DFT results

BaFeO3 in Pm-3m, cubic, -2.25% biaxial strain in the (001) plane | PET-OMat-S (machine-learned potential) | energy relative to the unstrained cell: 9.692 meV/atom | mean in-plane stress, positive in tension: -5.417 GPa
NaAlPH in P63mc, hexagonal, at 7.5 GPa | DFT-PBEsol | lowest optical phonon at the zone centre (negative if imaginary): 111.0 cm⁻¹ | mean electronic relative permittivity: 6.373 | long-wavelength refractive index (mean over directions): 2.525 | birefringence (extraordinary less ordinary index): -0.353
MgScCuP2 in P3m1, trigonal | PET-MAD-S 1.6 (machine-learned potential) | lowest optical phonon at the zone centre (negative if imaginary): 88.16 cm⁻¹
C15 CaAl2 in Fd-3m, cubic | AM05 | density of states within about 0.2 eV of the Fermi level: 0.472 states/eV per atom
Ti3AuZn2 in P4mm | DFT-PBEsol | bulk modulus: 136 GPa
AuAgO2 in Pmna | DFT (LDA) (remark: doubtful: it relaxed to a cell whose proportions differ from the given one's by over 8%) | formation energy: -0.29 eV/atom
TlCl2Br in Cm, monoclinic | r2SCAN+D3(BJ) | formation energy: -0.88 eV/atom
CuHg2GaTe3S in Cm, +1.2% biaxial strain in the (001) plane | hybrid DFT (HSE06) | theoretical band gap: 0.68 eV
tantalum digermanide in Fddd, orthorhombic | hybrid DFT (HSE06) | lowest optical phonon at the zone centre (negative if imaginary): 105.8 cm⁻¹
white tin (elemental tin), -3.6% uniaxial strain along [100], other dimensions held | DFT (r2SCAN) (remark: doubtful) | energy relative to the unstrained cell: 8.717 meV/atom
L12 PdCu3 in Pm-3m, cubic, at 1.5 GPa | PET-MAD-S 1.6 (machine-learned potential) (remark: without LO-TO splitting) | highest zone-center phonon: 244 cm-1
SrLaPd2P2 in P-3m1, trigonal | DFT (r2SCAN) | density: 6.422 g/cm³ | mean distance to the nearest neighbour: 2.688 Å | lattice constant a: 4.211 Å | lattice constant c: 8.440 Å | mean distance from the Pd site to its 3 nearest neighbours: 2.432 Å